Calculated properties

* V3GaO8 (No. 8), uniaxially strained by -3.6% along [010], zero transverse strain: hybrid DFT (HSE06) net magnetic moment μ 0.17 μ_B/atom
* ordered Zr0.5Ti0.5As (No. 187): MS-PBEl ΔEf -1.08 eV per atom
* SrPb2O2F2 (C2/m): rVV10 hole effective mass (harmonic mean over directions) 1.797 m_0, arithmetic mean of the Voigt and Reuss shear moduli 10.98 GPa, E_VRH 29.69 GPa, VRH Poisson's ratio 0.351
* LiHfPtIn (No. 216), keeping the LiHfPtAl lattice: DFT (r2SCAN) average nearest-neighbor distance ⟨dNN⟩ 2.719 angstrom, average nearest-neighbor distance at the 8-coordinate In site 2.719 angstrom